Computed values

Task: estimate the LAK on r²SCAN geometries result for an O atom (bonded to 3 In; 3.85 Å from the defect) at interstitial H (charge +1; as a hydroxyl; nearest metals In at 2.8 Å, Zn at 2.9 Å, In at 3.0 Å, Zn at 3.0 Å and In at 3.1 Å) in low-density amorphous InGaZnO4 (5.24 g/cm³) (remark: such values missed their lab check; a learned potential made the glass; includes a lasting rearrangement of the glass).
Answer: nuclear quadrupole coupling constant C_Q of ¹⁷O 5.60 MHz